First-principles data

crystal; symmetry; functional; result
CaP (calcium monophosphide); P-62m; r²SCAN+rVV10; "density 2.47 g/cm³; energy above competing phases -29 meV/atom; cohesive energy 4.17 eV/atom"
K2Tl3Mo2I11; C2/m; r²SCAN+U; "density 4.56 g/cm³; energy above competing phases 61 meV/atom"